Simulation summary

1. bare (010) surface of NiSi (space group Pnma, b < a and b < c), surface Ni atom (bonded to 4 Si, and to C and Co of the adsorbate; level with the adsorbate-free surface's top heavy atom) beside intact adsorbed CoCp(CO)2, adsorbate coverage of 0.89 per nm²: r2SCAN ΔSCF on r2SCAN+rVV10 geometries (remark: its lab check passed, but had no case like this; the thin slab distorts; the surface is metastable, as it has a lower form; partly dissociated, with a bond stretched by over 18%; its calibration, in a metal, may not carry over; a bond of the surface opens) EB(Ni 2p3/2) (EF = 0, calibrated to one experimental line) 853.51 eV